InB3N4 (space group P-4m2) by r2SCAN+D3(BJ) → enthalpy of formation -0.61 eV/atom
orthorhombic Nb3C (space group #71) by HSE06 (remark: doubtful: it includes the strain energy of another functional's geometry) → enthalpy of formation -0.34 eV/atom
Ag2AsPN4 (space group I-4) by HSE06 → enthalpy of formation 0.24 eV/atom
Co3NiTe8 (space group R-3) by PET-OMat-S (machine-learned potential) → enthalpy of formation -0.18 eV/atom
tetragonal ZrVSb (space group #139) by SevenNet-l3i5 (machine-learned potential) → enthalpy of formation -0.49 eV/atom
trigonal silver indium disulfide (space group #156) by HSE06 (remark: doubtful: it includes the strain energy of another functional's geometry) → enthalpy of formation -0.44 eV/atom
tetragonal BaPtNiAs2 (space group #119) by r2SCAN+rVV10 → enthalpy of formation -0.74 eV/atom
HgSiSbH (space group P3m1) by rev-vdW-DF2 → enthalpy of formation 0.16 eV/atom